Calculations on CdZn3S4(11-20) surface (space group R3m, no. 160) (t_film = 3.9 Å) with HSE yield an E_vac − E_CBM of 3.09 eV.
With HISS, we obtain for La2NSeF(110) surface (space group C2/m, no. 12) (t_film = 7.6 Å) (remark: doubtful: the cells may differ in a second way, such as a distortion that only some of them made, so their differences needn't come from the stated change) an E_vac − E_CBM of 1.42 eV.
With LDA, we obtain for a 2D slab of ThOHCl (space group R-3m, no. 166) (1 layer thick) an E_vac − E_CBM of 4.17 eV.
With GAM, we obtain for Sr2ZnPAs(100) surface (space group Cmc21, no. 36) (t_film = 8.4 Å) an E_vac − E_CBM of 2.62 eV.
Calculations on the (010) surface of ThTlTe2Br (space group P21/m) (6.7 Å film) with HSE yield an E_vac − E_CBM of 3.80 eV.
Calculations on LaTaN2O(010) surface (space group Pmc21, no. 26) (t_film = 11.3 Å) with HSE yield an E_vac − E_CBM of 3.13 eV.
Calculations on a 2D slab of LiO2Cl (space group P42/ncm, no. 138) (1 layer thick) with PBEsol+D3(BJ) yield an E_vac − E_CBM of 0.63 eV.
Calculations on Na3GaI4(100) surface (space group I4/mmm, no. 139) (t_film = 6.4 Å) with r²SCAN yield an E_vac − E_CBM of 2.07 eV.
With PBEsol+D3(BJ), we obtain for a film with its surfaces parallel to the (100) planes of Ba2MgAsSb (with a thickness of about 10 Å, orientation given in the ordered crystal's own axes) an E_vac − E_CBM of 2.23 eV.
Calculations on TlSe-type InGaTe2(100) surface (t_film = 8.3 Å) with HSE yield an E_vac − E_CBM of 4.70 eV.
With r²SCAN, we obtain for RbZnP(11-20) surface (space group P-6m2, no. 187) (t_film = 8.1 Å) an E_vac − E_CBM of 1.83 eV.
With HSE, we obtain for a sheet of CaS2O6 an E_vac − E_CBM of 1.85 eV.
Calculations on the (100) surface of RbKMgH4 (space group I4mm) (4.1 Å film) with GGA-PBEsol yield an E_vac − E_CBM of 0.78 eV.
Calculations on V_Se^× (site 3 of 3) in a sheet of In3GaSe3S (periodic cell with 32 atoms) with HSE (remark: doubtful) yield an E_vac − E_CBM of 4.21 eV.
Calculations on a 2D slab of PbFCl-type PbFI (1 layer thick) with HSE yield an E_vac − E_CBM of 3.95 eV.
Calculations on a film with its surfaces parallel to the (001) planes of LiCaAs (thickness of about 8 Å, with substitution of the outermost Ca by Sr) with r²SCAN yield an E_vac − E_CBM of 1.49 eV.
With GGA-PBEsol, we obtain for the (100) surface of Sr2ZnWO6 (space group I4/m) (11.1 Å film) an E_vac − E_CBM of 3.25 eV.
Calculations on CdHg2Zn2Se5(11-20) surface (space group R3m, no. 160) (t_film = 8.4 Å) with GGA-PBEsol yield an E_vac − E_CBM of 4.47 eV.
With GGA-PBEsol, we obtain for CaZnSbH(11-20) surface (space group R-3m, no. 166) (t_film = 4.3 Å) an E_vac − E_CBM of 3.16 eV.
Calculations on YTaN2O(100) surface (space group Pnma, no. 62) (t_film = 5.7 Å) with r2SCAN+D3(BJ)-ATM yield an E_vac − E_CBM of 2.44 eV.
Calculations on SrSiV2O8(10-10) surface (space group P-3, no. 147) (t_film = 9.2 Å) with r²SCAN yield an E_vac − E_CBM of 5.54 eV.
With HISS, we obtain for Se_I in a sheet of strontium hydride iodide (sublattice concentration 1/8) (remark: doubtful) an E_vac − E_CBM of 5.31 eV.
With r2SCAN+D3(BJ), we obtain for P_Te in a sheet of MoSeTe (sublattice concentration 1/12) (remark: doubtful) an E_vac − E_CBM of 4.85 eV.
Calculations on the (001) surface of PbVO3Cl (space group Pnma) (3.6 Å film) with HISS+SOC yield an E_vac − E_CBM of 4.40 eV.